Calculated properties

At the scalar-relativistic CCSD(T) level, an isolated pair of neutral Sn and Ta atoms (lowest electronic state found, head-on collision, by centre-of-mass energy) (remark: not checked against measurements; lacks spin-orbit coupling, which matters here; a point of its curve is missing) shows a distance of closest approach (at 1 eV) of 2.039 Å and a distance of closest approach (at 3 eV) of 1.950 Å.
According to scalar-relativistic CCSD(T), an isolated pair of neutral P and Fe atoms (lowest electronic state found, head-on collision, by centre-of-mass energy) (remark: not checked against measurements) has a distance of closest approach (at 1 eV) of 1.635 Å, a distance of closest approach (at 3 eV) of 1.534 Å, a distance of closest approach (at 30 eV) of 1.136 Å, a distance of closest approach (at 100 eV) of 0.887 Å, a distance of closest approach (at 300 eV) of 0.682 Å and a distance of closest approach (at 1000 eV) of 0.4601 Å.